DFT results

a-InGaO (In:Ga = 1:1), hydroxyl's O at interstitial H (charge +1); HSE06 ΔSCF on r2SCAN geometries (remark: a learned potential made the glass; without the cell's charged background, about 0.2 eV higher per unit of positive charge; some sites include a lasting rearrangement of the glass); O 1s core-level shift (CLS) averaged over 16 sites and referenced to the mean O binding energy in the defect-free film: 1.32 eV; ΔBE(O 1s) relative to the O mean in the defect-free film (min of 16 sites): 0.50 eV; E<sub>b</sub>(O 1s, highest of 16 sites) − E<sub>b</sub>(O 1s, defect-free film mean): 2.13 eV; average O 1s binding energy shift of the 3 O atoms coordinated by 2 In, with respect to the O average in the defect-free film: 1.05 eV; average O 1s binding energy of the 5 sites bonded to 2 In and 1 Ga minus the average for O in the defect-free film: 1.58 eV; average O 1s binding energy shift of the 3 O atoms coordinated by 3 In, with respect to the O average in the defect-free film: 1.42 eV
amorphous form of InGaZnO<sub>4</sub>, O atom (neighbours Ga at 1.90 Å (which has 5 O), Ga at 1.91 Å (5 O), In at 2.16 Å (6 O), In at 2.26 Å (6 O)), defect-free, quenched sample 8; LAK ΔSCF on r2SCAN geometries (remark: not checked against measurements; a learned potential made the glass); O 1s XPS binding energy shift vs. the mean over O atoms in the defect-free film: 0.03 eV
hydroxylated α-cristobalite SiO<sub>2</sub>(101) (single silanols, 4.9 OH/nm²), O atom (in C9H17N2O3Zr; bonded to 2 O) of the adsorbed product of the step O-Zr(C5H5)(NMe2)2* + O3 → O-Zr(C5H5)(NMe2)(NMeCH2-OOOH)* (earlier: ZrCp(NMe2)3 binds at O-H and loses NMe2 as HNMe2), coverage 0.61 per nm²; HSE06 ΔSCF on r2SCAN+rVV10 geometries (remark: not checked against measurements; the product may have lower forms; less sure, as electrons probably drifted into a level that the hole pulls down); core-level O 1s binding-energy shift (relative to O bonded to 2 O in gaseous O3): -6.91 eV
clean Cu(111), O atom (bonded to C, and to Cu of the surface) of intact adsorbed tBuCOOH, coverage 1.14 per nm²; RPBE ΔSCF on r2SCAN+rVV10 geometries (remark: not checked against measurements); core-level O 1s binding-energy shift (relative to O bonded to C in gaseous tBuCOOH, after adding the adsorbate-free surface's work function): -1.12 eV
amorphous In-Ga-Zn-O (In:Ga:Zn = 3:1:1), hydroxyl's O at an O vacancy holding two H (charge +2); r2SCAN ΔSCF (remark: a learned potential made the glass; without the cell's charged background, about 0.2 eV higher per unit of positive charge); O 1s core-level shift (CLS) averaged over 4 sites and referenced to the mean O binding energy in the defect-free film: 1.44 eV; ΔBE(O 1s) relative to the O mean in the defect-free film (min of 4 sites): 0.53 eV; E<sub>b</sub>(O 1s, highest of 4 sites) − E<sub>b</sub>(O 1s, defect-free film mean): 1.99 eV
hydroxylated monoclinic ZrO2(001), with 7.5 bridging OH per nm², O atom (in ClMoO2; bonded to Mo) of the adsorbed product of the step O-H* + MoO2Cl2 → O-MoO2Cl* + HCl, coverage 0.93 per nm²; r2SCAN ΔSCF on r2SCAN+rVV10 geometries (remark: not checked against measurements; the product may have lower forms); E<sub>B</sub>(O 1s) − E<sub>B</sub>(O 1s, O bonded to Mo in MoO<sub>2</sub>Cl<sub>2</sub> gas): -2.81 eV; O 1s initial-state shift vs. Mo-bound O in MoO<sub>2</sub>Cl<sub>2</sub>(g): -1.20 eV; final-state contribution to the O 1s core-level shift relative to O bonded to Mo in gas-phase MoO<sub>2</sub>Cl<sub>2</sub>: -1.61 eV
amorphous Si<sub>3</sub>N<sub>4</sub> with NH<sub>2</sub> and NH surface densities of 4.3 and 4.3 nm⁻², respectively, O atom (bonded to O, and to Si of the surface) of intact adsorbed O3, coverage 0.86 per nm²; PBEsol ΔSCF on r2SCAN+rVV10 geometries (remark: not checked against measurements; one small patch, and a learned potential made the glass; the surface is metastable, as it has a lower form; at best metastable, as a reacted form is lower; less sure, as electrons probably drifted into a level that the hole pulls down); O 1s binding energy shift relative to O bonded to O in gas-phase O<sub>3</sub>: -5.14 eV
alpha-Al<sub>2</sub>O<sub>3</sub>, substitutional Sb impurity at the Al site (SbAl), charge 0, atom: O with 3 Al at 1.86 to 1.98 Å and 1 Sb at 2.25 Å, 2.2 Å from the defect; PBEsol ΔSCF on r2SCAN geometries (remark: such values missed their lab check); O 1s core-level shift relative to the perfect crystal: -0.32 eV
amorphous InGaZnO<sub>4</sub> with an amorphous SiO<sub>2</sub> overlayer, O atom (bonded to 1 Sn at 1.92 Å and 2 In at 2.15 to 2.18 Å; bonded to the added Sn; 1.1 Å into the amorphous InGaZnO4 from the interface) at Sn on Ga's site with added H (charge +2; 3.1 Å into the amorphous InGaZnO4 from the interface) in a stack; PBEsol ΔSCF on HSE06 geometries (remark: atoms' shifts narrowly missed their lab check; one small model of the interface); O 1s core-level shift (CLS) referenced to the same atom in the defect-free cell: 0.86 eV; ΔE<sub>B</sub>^initial(O 1s) vs. the same atom without the defect: 0.97 eV; ΔE<sub>B</sub>^final(O 1s), screening term only, vs. the same atom without the defect: -0.11 eV
amorphous SiO<sub>2</sub> with an amorphous Al<sub>2</sub>O<sub>3</sub> overlayer, O atom (bonded to 1 Si at 1.69 Å and 2 Al at 1.76 to 1.91 Å; 2.5 Å from the defect's centre; 1.0 Å into the amorphous Al2O3 from the interface) at an O vacancy with added H (charge +1; 0.3 Å into the amorphous Al2O3 from the interface) in a stack; r2SCAN ΔSCF on HSE06 geometries (remark: atoms' shifts narrowly missed their lab check; one small model of the interface; includes a wider rearrangement of the stack); E<sub>B</sub> − ⟨E<sub>B</sub>⟩ for O 1s (average taken inside the amorphous Al<sub>2</sub>O<sub>3</sub> without the defect): 1.61 eV
amorphous In-Ga-Zn-O (In:Ga:Zn = 1:3:2), O atom (neighbours Ga at 1.87 Å (which has 4 O), Ga at 1.92 Å (3 O), In at 2.09 Å (5 O); 2.3 Å from the defect) at an O vacancy (charge 0; the missing O was bonded to 1 In, 1 Ga and 1 Zn; nearest metals Ga at 1.4 Å, Zn at 1.6 Å, In at 2.4 Å, Ga at 3.1 Å and In at 3.4 Å); r2SCAN ΔSCF (remark: not checked against measurements; a learned potential made the glass); O 1s XPS binding energy shift vs. the mean over O atoms in the defect-free film: -0.11 eV
amorphous Al2O3 between TiN(001) electrodes with 5.2 more O per nm², O atom (bonded to 3 Al at 1.89 to 2.05 Å and 1 Ti at 2.21 Å; 2.3 Å from the defect's centre; 2.1 Å into the amorphous Al2O3 from the electrode's outer plane) at an O vacancy (3.9 Å into the amorphous Al2O3 from the electrode's outer plane) in a stack; LAK ΔSCF on r2SCAN geometries (remark: atoms' shifts narrowly missed their lab check; one small model of the interface; the stack has a lower, rebuilt form); O 1s core-level shift (CLS) referenced to the same atom in the defect-free cell: 0.60 eV
SiO2 on Si(001) (model 2), O atom (bonded to 2 Si at 1.62 to 1.64 Å with an angle of 130°; 2.6 Å from the defect's centre; 0.2 Å into the Si from the interface) at interstitial H (charge 0; spin moment 1 μB; 1.9 Å into the Si from the interface) in a stack; PBEsol ΔSCF on HSE06 geometries (remark: atoms' shifts narrowly missed their lab check; one small model of the interface; the mean of any spin-split line; includes this model's interface dipole); E<sub>B</sub> − ⟨E<sub>B</sub>⟩ for O 1s (average taken inside the amorphous SiO<sub>2</sub> without the defect): -1.39 eV
β-Ga2O3 (space group C2/m), Ta on Ga's site, charge +2, on the Ga site with 6 O at 1.94 to 2.07 Å, atom: O with 2 Ga at 1.90 to 2.07 Å and 1 Ta at 1.92 Å, 1.9 Å from the defect; r2SCAN ΔSCF (remark: such values missed their lab check); O 1s core-level shift relative to the same site in the perfect crystal: 1.51 eV; O 1s core-level shift with respect to the site-averaged pristine bulk value: 1.29 eV; O 1s initial-state CLS vs. the equivalent site in defect-free bulk: 1.71 eV; final-state relaxation contribution to the O 1s BE shift from the perfect-lattice value at the same site: -0.20 eV
p(2×2) asymmetric-dimer reconstruction of clean Si(100), O atom (bonded to C and Si, and to Si of the surface) of intact adsorbed Si(OEt)4, coverage 0.85 per nm²; PBEsol ΔSCF on r2SCAN+rVV10 geometries (remark: not checked against measurements; at best metastable, as a reacted form is lower); O 1s core-level shift (CLS) referenced to O bonded to C and Si in gas-phase tetraethoxysilane: 1.21 eV
amorphous In-Ga-Zn-O (In:Ga:Zn = 3:2:1), O atom (neighbours Ga at 1.81 Å (which has 4 O), In at 2.15 Å (6 O), In at 2.16 Å (4 O); 2.86 Å from the defect) at an O vacancy holding one H (charge -1; as H on metal; the missing O was bonded to 2 In, 1 Ga and 1 Zn; nearest metals Ga at 2.1 Å, In at 2.1 Å, Zn at 2.4 Å, In at 2.5 Å and In at 3.6 Å); LAK ΔSCF on r2SCAN geometries (remark: not checked against measurements; a learned potential made the glass; metals trap two of the electrons, and in HSE06 such forms are almost never as stable as charge +1; includes a lasting rearrangement of the glass; without the cell's charged background, about 0.2 eV higher per unit of positive charge); O 1s XPS binding energy shift vs. the mean over O atoms in the defect-free film: -0.52 eV
HfO2/SiO2 on Si(001), O atom (bonded to 3 Hf at 1.97 to 2.27 Å; 3.6 Å into the amorphous HfO2 from the SiO2/HfO2 interface nearest the channel's lower face) in a stack; HSE06 ΔSCF (remark: atoms' shifts narrowly missed their lab check; one small model of the interface; includes this model's interface dipole); O 1s BE shift (vs. mean line inside the a-SiO<sub>2</sub> on top of the channel): -1.31 eV
a-HfO<sub>2</sub> between two W(110) contacts (6.2 extra O/nm²), O atom (bonded to 2 W at 2.15 to 2.16 Å and 2 Hf at 2.21 to 2.35 Å; 1.6 Å into the amorphous HfO2 from the electrode's outer plane) in a stack; PBEsol ΔSCF on r2SCAN geometries (remark: atoms' shifts narrowly missed their lab check; one small model of the interface; the stack has a lower, rebuilt form; the shift's zero is unsure by a few tenths of an eV); O 1s core-level shift with respect to the mean binding energy in a-HfO<sub>2</sub> 3–5.5 Å from the metal: -0.33 eV; O 1s core-level shift in the initial-state approximation with respect to the mean line in the amorphous HfO<sub>2</sub> between 3 and 5.5 Å from the metal: 0.38 eV; final-state term of ΔE<sub>B</sub>(O 1s) relative to the mean line 3–5.5 Å from the metal in a-HfO<sub>2</sub>: -0.71 eV
Mo(110) with one threefold-site O atom per two top-layer Mo atoms (2×1 periodicity), O atom (bonded to N, and to Mo of the surface) of intact adsorbed NO, coverage 0.89 per nm²; RPBE ΔSCF on r2SCAN+rVV10 geometries (remark: not checked against measurements; a bond of the surface opens); O 1s BE shift from O with 2 bonded H neighbors in H<sub>2</sub>O vapor (WF of the adsorbate-free surface added): -4.01 eV
amorphous In-Ga-Zn-O (In:Ga:Zn = 5:1:3), O atom (neighbours Zn at 1.92 Å (which has 4 O), In at 2.12 Å (6 O), In at 2.17 Å (6 O); 2.61 Å from the defect) at interstitial H (charge -1; as H on metal; nearest metals Zn at 1.7 Å, In at 1.7 Å, Zn at 2.5 Å, In at 3.1 Å and In at 3.3 Å); HSE06 ΔSCF on r2SCAN geometries (remark: not checked against measurements; a learned potential made the glass; usually not the lowest form at this charge; without the cell's charged background, about 0.2 eV higher per unit of positive charge); O 1s XPS binding energy shift vs. the mean over O atoms in the defect-free film: -0.98 eV
Al2O3 on Si(001), O atom (bonded to 2 Si at 1.65 to 1.66 Å with an angle of 148°; 0.2 Å into the Si from the interface) in a stack; PBEsol ΔSCF on HSE06 geometries (remark: atoms' shifts narrowly missed their lab check; one small model of the interface; includes this model's interface dipole); ΔBE(O 1s) vs. the amorphous Al<sub>2</sub>O<sub>3</sub> interior mean: -0.31 eV; O 1s binding-energy shift in the initial-state approximation, referenced to the mean line inside the amorphous Al<sub>2</sub>O<sub>3</sub> layer: 0.54 eV; electronic relaxation contribution to the O 1s BE shift from the average over interior oxygen atoms of the amorphous Al<sub>2</sub>O<sub>3</sub>: -0.85 eV
amorphous In-Ga oxide (In:Ga = 3:1), O atom (of a hydroxyl; neighbours Ga at 1.91 Å (which has 5 O), Ga at 1.95 Å (5 O); H at 0.978 Å; 0.98 Å from the defect) at interstitial H (charge +1; as a hydroxyl; nearest metals Ga at 2.4 Å, In at 2.5 Å, Ga at 2.5 Å, In at 2.6 Å and In at 3.3 Å); LAK ΔSCF on r2SCAN geometries (remark: a learned potential made the glass; without the cell's charged background, about 0.2 eV higher per unit of positive charge); O 1s XPS binding energy shift vs. the mean over O atoms in the defect-free film: 1.68 eV
amorphous SiO<sub>2</sub> with an amorphous HfO<sub>2</sub> overlayer, O atom (bonded to 1 Si at 1.63 Å and 1 Ti at 1.78 Å with an angle of 170°; bonded to the added Ti; 0.6 Å into the amorphous SiO2 from the interface) at Ti on Hf's site (charge 0; 0.4 Å into the amorphous HfO2 from the interface) in a stack; PBEsol ΔSCF on HSE06 geometries (remark: atoms' shifts narrowly missed their lab check; one small model of the interface; includes this model's interface dipole); E<sub>B</sub> − ⟨E<sub>B</sub>⟩ for O 1s (average taken inside the amorphous HfO<sub>2</sub> without the defect): 0.61 eV; O 1s core-level shift in the initial-state approximation, relative to the average for atoms inside the amorphous HfO<sub>2</sub> in the absence of the defect: 0.31 eV; ΔBE(O 1s), final-state component, w.r.t. avg. BE inside defect-free a-HfO<sub>2</sub>: 0.30 eV
amorphous In-Ga-Zn-O (In:Ga:Zn = 1:1:2), O atom (neighbours Zn at 1.83 Å (which has 3 O), Zn at 1.92 Å (4 O), In at 2.10 Å (4 O); 3.96 Å from the defect) at an O vacancy holding one H (charge -1; as H on metal; the missing O was bonded to 3 In and 1 Zn; nearest metals Zn at 1.9 Å, In at 2.2 Å, In at 2.6 Å, In at 3.1 Å and Zn at 3.7 Å); HSE06 ΔSCF on r2SCAN geometries (remark: not checked against measurements; a learned potential made the glass; metals trap two of the electrons, and in HSE06 such forms are almost never as stable as charge +1; includes a lasting rearrangement of the glass; without the cell's charged background, about 0.2 eV higher per unit of positive charge); O 1s XPS binding energy shift vs. the mean over O atoms in the defect-free film: -1.05 eV
amorphous In-Ga-Zn oxide (In:Ga:Zn = 1:3:6), O atom (neighbours Zn at 1.90 Å (which has 3 O), Ga at 1.93 Å (4 O), Zn at 1.95 Å (4 O), Zn at 2.21 Å (4 O); 2.63 Å from the defect) at an O vacancy holding one H (charge +1; as H on metal; the missing O was bonded to 1 Ga and 3 Zn; nearest metals Ga at 1.7 Å, Zn at 2.1 Å, Zn at 2.4 Å, Zn at 2.8 Å and Zn at 3.3 Å); HSE06 ΔSCF on r2SCAN geometries (remark: not checked against measurements; a learned potential made the glass; without the cell's charged background, about 0.2 eV higher per unit of positive charge); O 1s XPS binding energy shift vs. the mean over O atoms in the defect-free film: 0.28 eV
O-precovered Ru(0001) (0.25 ML, hcp sites, 2×2), O atom (bonded to C) of intact adsorbed CO2, coverage 0.99 per nm²; r2SCAN ΔSCF on r2SCAN+rVV10 geometries (remark: not checked against measurements); ΔE<sub>B</sub>(O 1s) relative to C-bonded O in CO<sub>2</sub> gas with the surface's pre-adsorption work function added: -2.04 eV; O 1s CLS in the initial-state approximation, relative to O bonded to C in gas-phase CO<sub>2</sub>, after addition of the adsorbate-free slab's work function: 0.99 eV; O 1s core-level shift minus its initial-state part, both relative to O bonded to C in gas-phase CO<sub>2</sub> and with the adsorbate-free surface work function added: -3.03 eV
amorphous form of In<sub>2</sub>O<sub>3</sub>, O atom (neighbours In at 2.06 Å (which has 4 O), In at 2.21 Å (4 O), In at 2.24 Å (5 O); 2.84 Å from the defect) at an O vacancy (charge 0; the missing O was bonded to 3 In; nearest metals In at 1.7 Å, In at 2.0 Å, In at 2.6 Å, In at 3.8 Å and In at 3.8 Å); LAK ΔSCF on r2SCAN geometries (remark: not checked against measurements; a learned potential made the glass; it may ionize in a larger cell); O 1s XPS binding energy shift vs. the mean over O atoms in the defect-free film: -0.19 eV
Hf<sub>0.5</sub>Zr<sub>0.5</sub>O<sub>2</sub>/SiO<sub>2</sub> gate stack on Si(001), O atom (bonded to 2 Si at 1.59 to 1.67 Å with an angle of 139°; 3.5 Å from the defect's centre; 0.8 Å into the amorphous SiO2 from the Si/SiO2 interface at the channel's lower face) at a Si dangling bond (backed by three Si) (charge -1; 0.4 Å into the Si from the Si/SiO2 interface at the channel's lower face) in a stack; PBEsol ΔSCF on HSE06 geometries (remark: atoms' shifts narrowly missed their lab check; one small model of the interface); O 1s XPS chemical shift from the mean line inside the amorphous SiO<sub>2</sub> on the top face of the channel in the defect-free stack: -1.13 eV; initial-state part of the O 1s shift (relative to the mean line inside the amorphous SiO2 on the channel's upper face without the defect): -0.46 eV; final-state (screening) part of the O 1s shift (relative to the mean line inside the amorphous SiO2 on the channel's upper face without the defect): -0.67 eV
amorphous Ga-Zn oxide (Ga:Zn = 1:5), O atom (of a hydroxyl; neighbours Zn at 1.94 Å (which has 4 O), Zn at 2.05 Å (4 O), Zn at 2.07 Å (4 O); H at 1.003 Å; 1.0 Å from the defect) at interstitial H (charge +1; as a hydroxyl; nearest metals Zn at 2.4 Å, Zn at 2.4 Å, Zn at 2.6 Å, Zn at 2.8 Å and Zn at 2.8 Å); LAK ΔSCF on r2SCAN geometries (remark: a learned potential made the glass; includes a lasting rearrangement of the glass; without the cell's charged background, about 0.2 eV higher per unit of positive charge); O 1s XPS binding energy shift vs. the mean over O atoms in the defect-free film: 1.69 eV
amorphous HfO2 on amorphous InGaZnO4, O atom (bonded to 1 Zn at 1.92 Å and 2 In at 2.06 to 2.10 Å; 3.2 Å from the defect's centre; 4.6 Å into the amorphous InGaZnO4 from the interface) at an O vacancy (charge 0; 5.2 Å into the amorphous InGaZnO4 from the interface) in a stack; PBEsol ΔSCF on HSE06 geometries (remark: atoms' shifts narrowly missed their lab check; one small model of the interface); E<sub>B</sub> − ⟨E<sub>B</sub>⟩ for O 1s (average taken inside the amorphous InGaZnO<sub>4</sub> without the defect): -0.97 eV; O 1s core-level shift in the initial-state approximation, relative to the average for atoms inside the amorphous InGaZnO<sub>4</sub> in the absence of the defect: -0.76 eV; ΔBE(O 1s), final-state component, w.r.t. avg. BE inside defect-free a-InGaZnO<sub>4</sub>: -0.21 eV
tetragonal GeO<sub>2</sub>, pair made of a Ge-site vacancy and interstitial H (V<sub>Ge</sub>–H<sub>i</sub>), charge -3, atom: O with 1 H at 0.99 Å and 2 Ge at 1.88 to 1.89 Å, 1.0 Å from the defect; r2SCAN ΔSCF (remark: such values missed their lab check); O 1s core-level shift relative to the perfect crystal: -0.09 eV; O 1s initial-state CLS vs. defect-free bulk: -0.66 eV; final-state relaxation contribution to the O 1s BE shift from the perfect-lattice value: 0.57 eV
SiO<sub>2</sub>-on-GaN heterostructure with (1-100) substrate orientation, O atom (bonded to 2 Si at 1.60 to 1.61 Å with an angle of 140°; 5.9 Å into the amorphous SiO2 from the interface) in a stack; PBEsol ΔSCF on HSE06 geometries (remark: atoms' shifts narrowly missed their lab check; one small model of the interface); ΔBE(O 1s) vs. the amorphous SiO<sub>2</sub> interior mean: 0.02 eV; O 1s binding-energy shift in the initial-state approximation, referenced to the mean line inside the amorphous SiO<sub>2</sub> layer: -0.01 eV; electronic relaxation contribution to the O 1s BE shift from the average over interior oxygen atoms of the amorphous SiO<sub>2</sub>: 0.03 eV